Computed values

Calculations on Ti3O5 [C2/m] with r2SCAN yield a shortest O nearest-neighbour distance of 1.876 Å and a maximum first-shell bond length around oxygen of 2.177 Å.

Calculations on β-ZrMo2O8 with PBE yield a shortest O nearest-neighbour distance of 1.681 Å and a maximum first-shell bond length around oxygen of 2.442 Å.

With PBEsol, we obtain for ordered Mg2Zr0.5Ti0.5O4 [C2/m] a shortest O nearest-neighbour distance of 1.944 Å and a maximum first-shell bond length around oxygen of 2.121 Å.

Calculations on ordered Hf0.5Zr0.5O2 [Pc] with r2SCAN yield a shortest O nearest-neighbour distance of 2.030 Å and a maximum first-shell bond length around oxygen of 2.259 Å.

With PBEsol, we obtain for ordered Sn0.25Ge0.75O2 [P2] a shortest O nearest-neighbour distance of 1.859 Å and a maximum first-shell bond length around oxygen of 2.100 Å.

With r2SCAN, we obtain for Nb3WO8 [C2/m] a shortest O nearest-neighbour distance of 1.952 Å and a maximum first-shell bond length around oxygen of 2.096 Å.

Calculations on ordered Sn0.25Ge0.25Si0.5O2 [C2] with PBE yield a shortest O nearest-neighbour distance of 1.647 Å and a maximum first-shell bond length around oxygen of 1.771 Å.

Calculations on a 2D sheet of ordered Sn3Mg0.5Zn0.5O4 (strained +4% along both in-plane axes) with PBEsol (remark: doubtful) yield a shortest O nearest-neighbour distance of 2.020 Å and a maximum first-shell bond length around oxygen of 2.288 Å.

With r2SCAN, we obtain for BaSrZrTiO6 [Pmm2] (+1.5% biaxial strain in the (001) plane) (remark: doubtful) a shortest O nearest-neighbour distance of 1.813 Å.

With PBE, we obtain for ordered Ge0.75Si0.25O2 [P2] a shortest O nearest-neighbour distance of 1.803 Å and a maximum first-shell bond length around oxygen of 1.986 Å.

Calculations on MgZn3O4 [Pm] with PBE yield a shortest O nearest-neighbour distance of 1.981 Å and a maximum first-shell bond length around oxygen of 2.021 Å.

With PBEsol, we obtain for CuInW2O8 [C2/c] a shortest O nearest-neighbour distance of 1.817 Å and a maximum first-shell bond length around oxygen of 2.232 Å.

With PBE, we obtain for Ru3MnO8 [C2/m] a shortest O nearest-neighbour distance of 1.925 Å and a maximum first-shell bond length around oxygen of 2.003 Å.

Calculations on MgLa2TiO6 [P21/c] with PBE yield a shortest O nearest-neighbour distance of 1.970 Å and a maximum first-shell bond length around oxygen of 2.103 Å.

With PBE, we obtain for GdGa3O6 [Cm] a shortest O nearest-neighbour distance of 1.834 Å and a maximum first-shell bond length around oxygen of 2.317 Å.

With PBEsol, we obtain for SnSi3O8 [C2] a shortest O nearest-neighbour distance of 1.618 Å and a maximum first-shell bond length around oxygen of 1.635 Å.

Calculations on boehmite (HAlO2) [Cmc2_1] with PBE+D3(BJ) (remark: doubtful) yield a shortest O nearest-neighbour distance of 1.013 Å.

With PBEsol, we obtain for In2GeSiO7 [Cm] a shortest O nearest-neighbour distance of 1.611 Å and a maximum first-shell bond length around oxygen of 1.762 Å.

Calculations on YNbO4 [P21] with PBEsol yield a shortest O nearest-neighbour distance of 1.922 Å and a maximum first-shell bond length around oxygen of 2.390 Å.

Calculations on ordered W0.5Mo0.5O3 [P4mm] with PBE (remark: doubtful) yield a shortest O nearest-neighbour distance of 1.714 Å.

Calculations on CuCrO2 [C2/m] with PBEsol yield a shortest O nearest-neighbour distance of 1.839 Å and a maximum first-shell bond length around oxygen of 1.973 Å.

With PBE, we obtain for La2SO6 [C2/c] a shortest O nearest-neighbour distance of 1.485 Å and a maximum first-shell bond length around oxygen of 2.454 Å.